According to r²SCAN, Si2CSn (Fmm2) (+3% biaxial strain in the (010) plane) has a unit-cell parameter a of 3.788 angstrom, a length of lattice vector b of 8.812 angstrom, a c of 9.341 angstrom, a mass per unit volume of 3.981 g/cc, a mean NN distance of 2.016 angstrom and a min. Sn–1NN distance of 2.281 angstrom.

According to GGA-PBEsol, MoAlGe (P3212) has a mean density of states in a window of roughly ±0.2 eV centred on E_F of 0.595 states/eV per atom.

According to r2SCAN0, RbNbS3 (Cmc21) has a calculated bandgap energy of 1.49 eV.

According to GGA-PBEsol, tetragonal LuTi2TaO8 (I-4m2) has a lowest optical phonon frequency at Γ (imaginary shown as negative) of 103.8 cm-1, a direction-averaged optical dielectric constant of 5.277, a mean κ_lat (T = 300 K) of 3.117 W/m-K, an in-plane (⊥ c) lattice thermal conductivity at 300 K of 2.952 W/m-K, a c-axis κ_lat at 300 K of 3.446 W/m-K and an isotopically pure lattice thermal conductivity κ_pure at 300 K, averaged over x, y and z of 3.119 W/m-K.

At the GGA-PBEsol level, tetragonal Ti6Co4CuAg (I4/mmm) shows a V/N of 13.6 Å³ per atom.

At the r²SCAN level, PbHfO3 (P21/m) (remark: without LO-TO splitting) shows a highest optical phonon frequency at Γ of 674 cm-1.

At the MACE-MPA-0 (machine-learned potential) level, orthorhombic RbAuH2I4 (I222) (remark: without LO-TO splitting) shows a highest optical phonon frequency at Γ of 877 cm-1.

At the r2SCAN+rVV10 level, orthorhombic AuSnSb (Pmn21) shows a mean density of states in a window of roughly ±0.2 eV centred on E_F of 0.358 states/eV per atom.

At the HSE level, NbB3 (R-3m) shows a heat of formation of -0.44 eV atom⁻¹.

According to GGA-PBEsol, SrAl2Te4 (I422) has a static dielectric constant ε_0 of 12.5.

At the PBEsol+DMFT level, orthorhombic Ni2PdO4 (Cmmm) shows a calculated bandgap energy of 1.44 eV.

According to LDA, Ga4CO4 (I-4) (remark: doubtful) has a direction-averaged hole mass m_h (harmonic mean) of 0.992 m₀.